Simulation summary

Within rev-vdW-DF2, the band of the O-H stretch of OH bonded to Si (one mode per cell) at the reacting site before the step Zn-O-H* + HfCl4 → Zn-O-HfCl3* + HCl (earlier: ZnMe2 binds at O-H and loses Me as CH4, then H2O replaces the grafted group's Me with OH, releasing CH4) on low-cristobalite SiO2(101) (single-silanol coverage: 4.9 nm⁻²) (1.6 nm² cell) is found to have a ⟨d⟩ of the stretching bonds of 0.975 Å.